a-Si3N4 surface at coverages of 4.3 nm⁻² for NH2 and 4.3 nm⁻² for NH, etch step (*N)2(*NH)SiF + HF(g) + HF(g) → (*N)(*NH)SiF2 + *NH + HF(g) (HF breaking the Si-N back bond (to *N), with a second HF as the proton's relay), Si site with initial bond lengths Si-F 1.61 Å and Si-N 1.70, 1.78, 1.82 Å, breaking the 1.78 Å bond, 1.16 nm² cell by r2SCAN+rVV10 (remark: its edge-sharing tetrahedra may be unusually reactive; one patch of a glass that a learned potential made; one site of one small amorphous model; the surface is metastable, as it has a lower form) -> ΔE_ZPE (separated reactants → separated products) 0.15 eV
non-crystalline Nb2O5, reaction Nb-O + H2 → Nb-H + H-O of one molecule with one Nb-O bond, scission of a representative 2 Å bond, with 6 O around the attacked niobium and 2 Nb subtending 163° at the leaving oxygen by r2SCAN+rVV10 (remark: a learned potential made the glass; other bonds change too; reducing the cations instead may be far more favourable; the attacked bond doesn't fully break) -> change in zero-point energy on reaction (from the free molecule and the empty glass) 0.25 eV
(000-1) surface of GaN, hydrogen-terminated away from the reaction site, reaction C2H5* + H* → C2H6(g) (recombinative desorption) at two neighbouring top atoms (N-C2H5 and N-H), 0.75 ML H coverage, 1.05 nm² surface cell by r2SCAN+rVV10 -> zero-point energy correction to the reaction energy to the separated products -0.15 eV
hydroxylated wurtzite ZnO(0001) with 5.6 bridging OH/nm², reaction OH* + tBuOH → OtBu* + H2O (surface group's replacement), periodic surface cell, 1.08 nm² by r2SCAN+rVV10 (remark: the polar slab has an unscreened field; the product isn't quite the equation's) -> ZPE(separated products) − ZPE(separated reactants) -0.04 eV